With TASK on r2SCAN+rVV10 geometries, we obtain for 2H-MoSe$_2$ (P63/mmc) with a substitutional Nb_Mo density of 5.0×10²⁰ cm⁻³ (3.12% of the Mo sublattice) (layered bulk, neutral dopants in a periodic supercell, undoped r2SCAN+rVV10 lattice parameters, without SOC) (remark: the same calculation in HSE06 missed its lab check) a conductivity effective mass of the undoped host with the same number of holes in the rigid-band model of 0.947 m_0 and an unscreened plasmon energy of the undoped host at matched hole density in the rigid-band approximation (RBA) of 0.857 eV.
Calculations on the gas-phase reaction MoOBr2 → MoOBr + Br with optB88-vdW//PBE0-D3(BJ) (remark: not checked against measurements) yield a 298 K enthalpy of reaction of 378.1 kJ mol⁻¹.
Calculations on the point defect C$_{\mathrm{i}}$ in monoclinic ZrO$_2$ (charge +3, spin 1/2, about C1 symmetry, nucleus: O with 4 Zr at 2.10 to 2.32 Å, 2.48 Å from the atom with the most spin) with HSE06 hybrid DFT (remark: this charge is never the stable one) yield a ¹⁷O A-tensor eigenvalue of smallest magnitude of -13.2 MHz, a principal component of A(¹⁷O) with the second-largest magnitude of -13.2 MHz, a ¹⁷O A-tensor eigenvalue of largest magnitude of -30.6 MHz and a core contribution to the ¹⁷O Fermi contact term of 4.22 MHz.
Calculations on a free-standing (101) film of 6 cation layers cut from tetragonal (P42/nmc) ZrO2 (indexed on a 3.6 × 3.6 × 5.2 Å cell, bare, doped with 2 La for Zr and 1 O vacancy per 45 Å² cell, dopants in the middle layers) with r2SCAN+rVV10 (remark: not checked against measurements; the doped film is only metastable) yield an E$_{sol}$ (from h-La$_2$O$_3$, releasing m-ZrO$_2$) of 0.147 eV per La and an abs. change in face-to-face E$_{vac}$ offset (doped vs. undoped) of 0.49 eV.
With ωB97M-V//ωB97X-D3(BJ), we obtain for removal of one neutral hydrogen atom from gaseous C$_2$H$_3$⁻ to leave CH$_2$C⁻ (parent molecule: vinyl radical) (remark: not checked against measurements) a ΔE$_{diss}$(0 K) of 3.52 eV.
Calculations on the (Vac$_{\mathrm{Si}}$ + O$_{\mathrm{i}}$) complex in 4H-SiC (4H crystal, hexagonal (h) silicon lattice site, Q = +1, electron spin 1/2, roughly Cs defect geometry) with DD-PBE0 on HSE06 geometries (remark: a lower, rearranged state exists) yield a total carbon spin population of 0.89 electrons, a total oxygen spin population of 0.04 electrons and a total silicon spin population of 0.07 electrons.
Calculations on the point defect Se$_{\mathrm{O}}$ in sapphire (Al$_2$O$_3$) (net magnetization 0 μB (q = +4), 1 μB (q = +3)) with HSE06 hybrid DFT (remark: it has rearranged away from the named sites; one charge is never the lowest (negative U); an unsure charge correction; from an extrapolated curve; such barriers missed their lab check, and real ones can be far lower) yield a classical thermal barrier for electron capture from the 1D configuration-coordinate model, starting charge state +4 of 1.60 eV.
With r2SCAN meta-GGA, we obtain for interstitial Ru in amorphous HfAl$_2$O$_5$ (total cell charge +1, mean over cells of the lowest-energy site) (remark: this method missed its lab check; a learned potential made the glass) a shortest Ru–X distance (X = any atom) of 1.97 Å.
Calculations on a free-standing (110) slab, 0.68 nm thick, of tetragonal MoSi$_2$ in I4/mmm (number of atomic layers N = 3) with r2SCAN meta-GGA yield a N(E$_F$) of 0.442 states/(eV atom).
Calculations on the point defect Mn$_{\mathrm{Mg}}$ in MgO (charge q = 0, 2S = 5, n$_{def}$ = 1×10²⁰ cm⁻³, T = 300 K, BTE-RTA) with r2SCAN + T-matrix and Boltzmann transport (remark: this method missed its lab check; leaves out scattering by the defect's spin or reorientation) yield a frequency up to which the spectral thermal conductivity integrates to 50% of κ$_{lat}$ of 6.5 THz and a Λ$_{ph}$ at 50% cumulative κ$_{ph}$ of 29 nm.
With HSE06 hybrid DFT, we obtain for the point defect C$_{\mathrm{i}}$ in β-Ga$_2$O$_3$ in C2/m (minimum-energy configuration at every charge state) (remark: not checked against measurements) a hydrostatic strain-induced shift in formation energy for charge state q = 0 at ΔV/V = -1.5% of 228 meV, a hydrostatic strain-induced shift in formation energy for charge state q = 0 at ΔV/V = +1.5% of -226 meV, a formation enthalpy change of the defect in charge state 0 with -2% equibiaxial strain in the (001) plane of 392 meV, a formation enthalpy change of the defect in charge state 0 with +2% equibiaxial strain in the (001) plane of -371 meV, a ΔE$_f$ (q = 0) at -1% strain under uniaxial stress along [100] of 27 meV and a ΔE$_f$ (q = 0) at +1% strain under uniaxial stress along [100] of -26 meV.
With transition-state theory on rev-vdW-DF2//r2SCAN+rVV10, we obtain for the reaction [C4H10O3P]* + Mo(CO)6 → [C4H10O3P]Mo(CO)5* + CO at a full inhibitor layer of butylphosphonic acid (bound by BuPO3H2 → PC4H10O3* + ½ H2; 5.9 per nm²), less one molecule per cell, on bare Mo(110) surface (lateral cell area 1.54 nm², under 10 Pa of gas) (remark: not checked against measurements; from a constrained structure, not a true saddle; the final products' energy is unknown; the reference layer relaxed to a lower form; with estimated vibrations) a log10(r$_{net}$ / s⁻¹) per site at 150 °C, competing reactions neglected of -70.5, a log10(r$_{net}$ / s⁻¹) per site at 250 °C, competing reactions neglected of -57.7 and a log10(r$_{net}$ / s⁻¹) per site at 350 °C, competing reactions neglected of -49.0.
With DFT (PBEsol), we obtain for the polar Pca2₁ phase of HfO$_2$ with 3.12 cat.% Mg and compensating vacancies on 1.56% of O sites (film constrained in plane to the (111) net of the polar phase, biaxially strained by -1%, own lowest-energy orientation, alloy modeled by one Hf$_{31}$MgO$_{63}$ SQS) (remark: not checked against measurements) a smallest of the three pseudocubic lattice parameters of 5.004 Å, a median of the three pseudocubic lattice parameters of 5.035 Å and a length of the longest pseudocubic cell edge of 5.199 Å.
Calculations on the gas-phase dissociative ionization e⁻ + ZrCpH3 → ZrH3 + Cp⁺ + 2 e⁻ with B2GP-PLYP-D3(BJ)//ωB97X-D3(BJ) (remark: not checked against measurements) yield a 0 K thermochemical limit for the reaction of 13.04 eV.
Calculations on one Cd interstitial in FSG (SiOF) with 7% F (total cell charge 0, mean over cells of the lowest-energy site) with PBEsol on r2SCAN geometries (remark: not checked against measurements; the glass is a bond-switching model) yield an E$_{sol}$ (ref. bulk Cd) of 1.22 eV and an insertion energy relative to an isolated Cd atom of 0.02 eV.
With DD-PBE0 on HSE06 geometries, we obtain for the point defect Cu$_{\mathrm{Ti}}$ in rutile (TiO$_2$) (charge -1, spin 1, about D2h symmetry) a total copper spin population of 1.02 electrons, a total oxygen spin population of 0.94 electrons and a total titanium spin population of 0.04 electrons.
Calculations on hexagonal KPb$_2$ in P6$_3$/mmc (structure optimized with r2SCAN) with r2SCAN+SOC yield a Fermi velocity averaged over the Fermi surface of 5.54 ×10⁵ m/s.
Calculations on the reaction [C4H9O3P]H* + MoO2Cl2 → [C4H9O3P]MoO2Cl* + HCl at a full inhibitor layer of butylphosphonic acid (bound by BuPO3H2 + OH* → PC4H10O3* + H2O; 3.4 per nm²) on OH-terminated amorphous SiO$_2$ (4.1 OH nm⁻²) (lateral cell area 1.45 nm², under 10 Pa of gas) with transition-state theory on rev-vdW-DF2//r2SCAN+rVV10 (remark: not checked against measurements; a chelated product may be lower; one patch of a glass that a learned potential made; the slab has a lower form; with estimated vibrations) yield a decadic logarithm of the reverse reaction rate constant, k in s⁻¹, at 400 °C of 12.3.
Calculations on the reaction O-H* + Hf(OtBu)4 → O-Hf(OtBu)3* + tBuOH (Hf(OtBu)4 = tetrakis(tert-butoxo)hafnium) at a full inhibitor layer of acetylacetone (enol) (bound by Hacac + OH* → C5H7O2* + H2O; 3.3 per nm²) on amorphous HfO2 with 6.7 OH per nm² (1.19 nm² cell) with r2SCAN+rVV10 (remark: not checked against measurements; from a constrained structure, not a true saddle; one patch of a glass that a learned potential made) yield an E$_{TS}$ − E(separated reactants) of 3.13 eV and a change in transition-state energy due to the inhibitor (inhibited − uninhibited, most favorable site on each) of 5.20 eV.
With PBE0-D3(BJ)/SMD//B3LYP-D4 with 12 explicit outer waters, we obtain for the conversion of [Si(OH)$_4$] to [Si(C$_6$H$_5$O)(OH)$_3$] in water with uptake of C$_6$H$_6$O and release of H$_2$O (ligand, in any protonation state: phenolate) (remark: not checked against measurements, and ωB97M-V/SMD's mean absolute error on binding constants is 1.8 log units) a log K at 25 °C of -2.4.
Calculations on RuCp2 adsorbed on bare monoclinic WO3(001) (adsorbed as the whole molecule, 0.92 per square nanometre) with r2SCAN+rVV10 (remark: the gap nearly closes, so it's sensitive to the cell and method) yield a min. nonbonded d(C···W), C in adsorbate, W in surface of 3.12 Å and a largest Δd(Ru-C) on adsorption of 0.014 Å.
With DD-r2SCAN, we obtain for the (F$_{\mathrm{O}}$ + N$_{\mathrm{O}}$) complex in cubic Y$_2$O$_3$ (minimum-energy configuration at every charge state) (remark: the supercell may bias an open shell's anisotropy; not checked against measurements) a lower bound over defect orientations of the formation energy change per unit tensile biaxial strain in the (001) plane, charge +1, Fermi level at VBM of -57 meV/%, an upper bound over defect orientations of the formation energy change per unit tensile biaxial strain in the (001) plane, charge +1, Fermi level at VBM of -17 meV/%, a lowest slope of formation energy vs. tensile strain among defect orientations, uniaxial stress along [110], charge +1, Fermi level at the valence band maximum of -38 meV/% and a max. dE_f/dε over orientations (uniaxial stress ∥ [110], tensile ε > 0, q = +1, E$_F$ = E$_{VBM}$) of 1 meV/%.
Calculations on the reaction Ru(EtCp)(dmpd) → Ru(dmpd)* + EtCp* (Ru(EtCp)(dmpd) = (2,4-dimethylpentadienyl)(ethylcyclopentadienyl)ruthenium) on bare W(110) surface (1.13 nm² supercell) with rev-vdW-DF2//r2SCAN+rVV10 (remark: r2SCAN+rVV10 missed its lab check on barriers; a higher saddle may lie on the way; crowded by its periodic images; the saddle may be that of another motion) yield an E$_{TS}$ − E(separated reactants) of -2.80 eV.
With HSE06 on r2SCAN geometries, we obtain for a Zn atom (bonded to 4 O at 1.89 to 2.17 Å) in amorphous In-Ga-Zn-O (In:Ga:Zn = 3:1:1) (quenched sample no. 3, free of defects) (remark: such values missed their lab check; a learned potential made the glass) a C_Q (e²qQ/h) of ⁶⁷Zn of 32.8 MHz.